## Si diffusion along the Σ3 (110) twist grain boundary in bcc W
DFT (r2SCAN) results
remark: this method missed its lab check
segregation energy referenced to the solute's lowest-energy site in bulk W (negative values favor segregation): -0.34 eV